compound & space group & system & functional & remark & migration barrier E$_{m}$ for 3D percolation [eV] \\
\hline
AgPO$_{3}$ & P2$_{1}$/c & Ag vacancy hopping, ion charge: 1, path: the easiest that leads in all three directions & r2SCAN on a learned potential's paths & - & 0.71 \\
Sr$_{2}$Nb$_{5}$O$_{9}$ & P4/mmm & O vacancy hopping, path: the easiest that leads in all three directions & r2SCAN on a learned potential's paths & - & 2.63 \\
NiCo3Se8 & C2/m & Se migration by the vacancy mechanism, path: the easiest that leads in all three directions & r2SCAN+rVV10 on a learned potential's paths & - & 1.47 \\
MnPd$_{2}$ & Pnma & Pd vacancy hopping, path: the easiest that leads in all three directions & r2SCAN on a learned potential's paths & - & 1.13 \\
C54 RuAl$_{2}$ & - & Al interstitial migration, path: the easiest that leads in all three directions & r2SCAN on a learned potential's paths & The barrier in all three directions came out 0.06 eV below that of the easiest path, which can't be so. The two calculations differ in their size corrections or in the hops that they took to DFT, and both are that unsure & 0.42 \\
LiVSi2O6 & C2/c & Li migration by the interstitial mechanism, charge: 1, path: the easiest that leads in all three directions & r2SCAN+U on a learned potential's paths & - & 0.89 \\
La$_{3}$YO$_{6}$ & R$\bar{3}$ & O interstitial migration, ion charge: -2, path: the easiest that leads in all three directions & r2SCAN on a learned potential's paths & - & 1.12 \\
LaRh2Zn2B & P4/mmm & B migration by the vacancy mechanism, path: the easiest that leads in all three directions & r2SCAN on a learned potential's paths & - & 3.79 \\
SrMn$_{3}$(PO$_{4}$)$_{3}$ & Imma & Sr vacancy hopping, ion charge: 2, path: the easiest that leads in all three directions & r2SCAN+U on a learned potential's paths & - & 2.58 \\
La$_{2}$NiGa$_{10}$ & I4/mmm & Ga interstitial migration, path: the easiest that leads in all three directions & r2SCAN on a learned potential's paths & - & 2.26 \\
BiSb$_{3}$Te$_{6}$ & R$\bar{3}$m & Te vacancy hopping, ion charge: -2, path: the easiest that leads in all three directions & r2SCAN+rVV10 on a learned potential's paths & - & 1.25 \\
rhombohedral Sb$_{2}$Te$_{3}$ & - & Te vacancy hopping, ion charge: -2, path: the easiest that leads in all three directions & r2SCAN+rVV10 on a learned potential's paths & - & 1.42 \\
rhombohedral LaAlO$_{3}$ & R$\bar{3}$c & O vacancy hopping, ion charge: -2, path: the easiest that leads in all three directions & r2SCAN on a learned potential's paths & - & 0.61 \\
Y$_{5}$Al$_{3}$C$_{4}$ & P4/mbm & Al interstitial migration, path: the easiest that leads in all three directions & r2SCAN on a learned potential's paths & - & 1.77 \\
Ba3Ge5 & Cmcm & Ge migration by the vacancy mechanism, path: the easiest that leads in all three directions & r2SCAN on a learned potential's paths & - & 2.02 \\
Hg2CdS3 & Cc & Cd migration by the interstitial mechanism, charge: 2, path: the easiest that leads in all three directions & r2SCAN+rVV10 on a learned potential's paths & - & 0.36 \\